According to HSE, Pt on the Zr site in m-zirconium oxide (charge -3, spin 1/2, about C1 symmetry, nucleus: O with 2 Zr at 1.97 to 2.06 Å and 1 Pt at 2.21 Å, 2.21 Å from the atom with the most spin) (remark: this charge is never the stable one) has an isotropic ¹⁷O hyperfine coupling a of -91.2 MHz, an axial ¹⁷O hyperfine coupling b (A∥ = a + 2b) of -10.4 MHz, a quadrupole coupling eQVzz/h of ¹⁷O of -2.11 MHz, a field-gradient asymmetry η of 0.06, a net spin on the atom (in its Voronoi cell) of 0.081 electrons and a net s spin on the atom (in its PAW sphere) of 0.010 electrons. According to r²SCAN, Si-site Ti near the boundary between SiO2 and polar-face 4H-SiC (1.3 Å into the 4H-SiC from interface 2, the C face, (000-1), of 4H-SiC against SiO2, at a site bonded to 4 C, Fermi level at the VBM of 4H-SiC, against hcp Ti and Si) (remark: one site in one model; not checked against measurements) has a formation energy (charge +1) of 1.25 eV, a formation energy (charge 0) of 1.14 eV and a formation energy (charge -1) of 3.88 eV. At the B3LYP-D4/C-PCM level, the second reaction intermediate (IM2) in the aqueous-phase Mo–O scission of the MoO3 model cluster MoO2(OH)-OMoO2OH by H2SO4 (3 further explicit waters, etchant at 1 mol/L, its parts already together, a path on which the metal first binds the new group; at this point: with the bond whole and a new group other than water on the metal) shows a Mo-O distance (bond to the leaving group) of 2.288 Å. According to r2SCAN on HSE06 geometries, S on O's site next to S on O's site in β-Ga2O3 in C2/m (charge +1, spin 1/2, on the O site with 3 Ga at a mean 1.91 Å and the O site with 3 Ga at a mean 1.91 Å, about Ci symmetry, nucleus: Ga with 5 O at 1.91 to 2.12 Å and 1 S at 2.31 Å, 2.31 Å from the atom with the most spin, mean of 2 alike) (remark: this charge is never the stable one) has a quadrupole coupling eQVzz/h of ⁶⁹Ga of -12.7 MHz and a net spin on the atom (in its Voronoi cell) of -0.003 electrons. At the RPBE//rev-vdW-DF2 level, the dissociation of SiH2Cl2* into SiHCl2* and H* on the Si-terminated TaSi2(10-12) surface precovered with 11.8 Si atoms/nm² (in-plane cell area 1.53 nm²) (remark: it binds differently on the clean surface) shows an energy of the transition state less that on the clean surface, both relative to the gas of 1.05 eV. At the HSE06 on r2SCAN geometries level, an O atom (bonded to 3 In and 1 Ga; 3.31 Å from the defect) at an O vacancy holding one H (charge -1; as H on metal; the missing O was bonded to 2 In and 2 Ga; nearest metals Ga at 1.9 Å, In at 2.1 Å, In at 2.2 Å, Ga at 2.3 Å and Ga at 3.6 Å) in In-Ga-O in the amorphous phase (In:Ga at. ratio 1:1) (remark: such values missed their lab check; a learned potential made the glass; metals trap two of the electrons, and in HSE06 such forms are almost never as stable as charge +1) shows a quadrupole coupling C_Q of ¹⁷O of -2.03 MHz. At the GGA-PBEsol level, the band of the C-C stretch of CH bonded to two C and Ru (one mode per cell) at the reacting site after the step O-H* + RuCp2 → O-Ru(C5H5)* + CpH on surface-hydroxylated α-Al2O3(0001) with bridge-bonded OH at an areal density of 15.3 nm⁻² (in-plane cell area of 1.4 nm²) (remark: such values missed their lab check in r2SCAN+rVV10; the product may have lower forms) shows a harmonic wavenumber of 1101 cm-1. According to RPBE on r2SCAN geometries, vacancy-mediated Fe diffusion in ZrN (zirconium(III) nitride) in Fm-3m, cubic (Zr-site species + V_Zr pair, chemical-potential range cut off by elemental precipitation or spontaneous vacancies, stability against other compounds not imposed) (remark: the same calculation in r2SCAN missed its lab check; diffusion in real samples may be far faster) has an activation energy of diffusion with equilibrium vacancies (Zr-rich) of 4.60 eV and an activation energy of diffusion with equilibrium vacancies (N-rich) of 2.63 eV.